First-principles data

At the r2SCAN+D3(BJ) level, rhombohedral Cd₂Sc₃InO₈ (cadmium scandium indium oxide) (space group R3̄m) shows a total (electronic + ionic) dielectric constant of 13.6.